Simulation summary

Sn2GeSi in I-42d was studied in r2SCAN, where its theoretical Eg equals 0.31 eV.

Mo6ThSe3S5 in R3, rhombohedral was studied in DD-RSH-CAM with spin-orbit coupling, where its theoretical Eg equals 1.17 eV.

Within r2SCAN, BiSc3B4O12 in R32, rhombohedral is found to have a theoretical Eg of 4.32 eV.

Within r²SCANh, BeThN2 in Pna21 is found to have a theoretical Eg of 2.79 eV.

Within HSE06, ordered Hg0.75Zn0.25Te0.25S0.75 in R3m, rhombohedral is found to have a theoretical Eg of 0.71 eV.

Within HSE06, NaKCsBP2 in P4/nmm, tetragonal is found to have a theoretical Eg of 2.64 eV.

GaNaSi2O6 clinopyroxene was studied in HSE06, where its theoretical Eg equals 6.45 eV.

Within r²SCAN+U, Ag2Ru2O7 in Fd-3m is found to have a theoretical Eg of 0.00 eV.

Within HSE06, cubic antiperovskite Ca3SbN is found to have a theoretical Eg of 1.10 eV.

Li2NaGe3SeS5 in P-1, triclinic was studied in HSEsol, where its theoretical Eg equals 2.64 eV.

Within DD-r²SCANH with spin-orbit coupling, AgAc2LiO4 in P4/mmm, tetragonal is found to have a theoretical Eg of 2.60 eV.

Within HSE06, VF5 in P-4, tetragonal is found to have a theoretical Eg of 4.88 eV.

TaAlBa2O6 in Fm-3m, cubic was studied in r2SCAN, where its theoretical Eg equals 4.12 eV.

Within r2SCAN, Nb32MgBa3O56 in Pm, monoclinic is found to have a theoretical Eg of 0.33 eV.

SbOF3 in P21/m was studied in HSE06, where its theoretical Eg equals 5.12 eV.

Within HSE06, ZnBi4SrO12 in P2_1/m, monoclinic is found to have a theoretical Eg of 2.27 eV.

PtSnSbS4Cl3 in P-1 was studied in HSE06, where its theoretical Eg equals 2.18 eV.

Within HSE06, PtRb2TeO5 in P2_1/m, monoclinic is found to have a theoretical Eg of 2.89 eV.

LiCuAl2S4 in P21 was studied in HSE06, where its theoretical Eg equals 3.79 eV.

Within HSE06, ordered In0.5Ga0.5Te in Pnma, orthorhombic is found to have a theoretical Eg of 1.11 eV.

As measured, Bi2BaO6 (P-31m) has an optical gap of 2.6 eV (diffuse reflectance). Bi2BaO6 in Pnma, orthorhombic was studied in HSE06, where its theoretical Eg equals 1.62 eV.

ordered Ge0.25Si0.75 in R-3m, rhombohedral was studied in HSE06, where its theoretical Eg equals 1.05 eV.

Within r2SCAN, TcW3Si8 in P4/mmm, tetragonal is found to have a theoretical Eg of 0.00 eV.

Ir2SiS3 in Pc, monoclinic was studied in HSE06, where its theoretical Eg equals 0.26 eV.